Simulation summary

Q: What does HSE06 on r²SCAN geometries give for an H atom (neighbours Zn at 1.85 Å (which has 4 O); nearest O at 2.37 and 2.59 Å) with the most spin in its sphere at interstitial H (charge 0; as H on metal; nearest metals Zn at 1.9 Å, In at 2.7 Å, Ga at 2.9 Å, Ga at 3.2 Å and In at 3.2 Å) in amorphous InGaZnO4 (remark: a learned potential made the glass; the structure isn't a minimum in HSE06; this form is never the stable one in HSE06)?
A: The s-orbital spin population in the atom's PAW sphere is 0.305 electrons.